Calculated properties

tetragonal CGe3Pb4 in P-4m2, tetragonal, -1.5% isotropic strain within the (001) plane | HSEsol | volume per atom 26.8 Å^3/atom